We ran PBEsol on Ag₆ZnSn (space group Pmm2) (P = 2.5 GPa) and found that its calculated bandgap is 0.00 eV.
We ran PBE on SrCaAl₂O₆ (space group P4/mmm) (under uniaxial strain of +1.5% in the [001] direction, other dimensions fixed) and found that its calculated bandgap is 0.00 eV.
When orthorhombic FeS₂ (under uniaxial strain of +1.6% in the [001] direction, other dimensions fixed) is calculated with PBE0, the calculated bandgap is 2.81 eV.
When h-BN is calculated with non-SCC DFTB+LJ (tight binding), the calculated bandgap is 3.42 eV. Measurements on it find a band gap of 6.4 eV (hexagonal, approximate).
We ran HSE06@PBE on ZnS (space group P63mc) (started as P63mc (form 1)) and found that its calculated bandgap is 3.32 eV. When ZnS (β (cubic)) is measured, the band gap is 3.6 eV (direct).
We ran r2SCAN0 on Pb₂MgSSe₂ (space group Immm) and found that its calculated bandgap is 2.02 eV.
We ran WC on Zn2ScAl3O8 (space group R-3m) (+1.6% biaxial strain in the (0001) plane) and found that its calculated bandgap is 3.52 eV.
We ran HSE06 on HfSSe (space group P3m1) and found that its calculated bandgap is 1.30 eV.